Computed values

Y6NiIn2 (space group P-62m), neutral Y vacancy (14-fold site), 27-atom cell, from the pure elements / r2SCAN / formation energy: 2.09 eV
trigonal Al$_3$GaIn$_2$As$_6$ (space group P31m, trigonal), neutral hydrogen interstitial defect (H$_{i}$), 36-atom cell, from the pure elements / optB88-vdW (remark: doubtful: it includes the strain energy of another functional's geometry) / formation energy: 1.91 eV
tetragonal YBaF$_5$ (space group P4/mmm, tetragonal), neutral yttrium monovacancy (VY), 28-atom cell, from the pure elements / MACE-MPA-0+D3(BJ) (machine-learned potential) / formation energy: 19.00 eV
Nb3W (space group R-3m), neutral W-on-Nb antisite, 32-atom cell, Nb-rich / OFR2 (remark: doubtful: it includes the strain energy of another functional's geometry) / formation energy: 0.01 eV
PtAu4Ag (space group Cmmm), neutral Au-on-Ag antisite, 36-atom cell, from the pure elements / HSE06 (remark: doubtful: it includes the strain energy of another functional's geometry) / formation energy: 0.16 eV
trigonal VW$_3$S$_5$Se$_3$ (space group P3m1, trigonal), neutral tungsten monovacancy (v$_{W}$) (site 2 of 3), 36-atom cell, from the pure elements / r2SCAN (remark: doubtful: it includes the strain energy of another functional's geometry) / formation energy: 5.78 eV
tetragonal CuPdHf (space group P4/nmm, tetragonal), neutral antisite palladium on the hafnium sublattice (PdHf), 24-atom cell, from the pure elements / PET-OMAD-S (machine-learned potential) / formation energy: 1.39 eV
Na2CdGeSe4 (space group I-4), neutral Na-on-Cd antisite, 32-atom cell, from the pure elements / PBEsol / formation energy: 0.61 eV